{"compound": "Sc2NiAl intermetallic", "space_group": "Pmm2", "method": "DFT-r2SCAN", "cell volume per atom [Å^3/atom]": 17.7}
{"compound": "YAgGa intermetallic", "space_group": "P63/mmc", "method": "DFT-r2SCAN", "(ρλ)_c [10⁻¹⁶ Ω m²]": 7.678}